At the the study of adsorption in HSE06+D4 (starting from r²SCAN's structures) level, the (100) surface of Nd3NS3 (Pnma) shows a ΔE_ads(CO) at the HSE06-D4 level of -0.44 eV.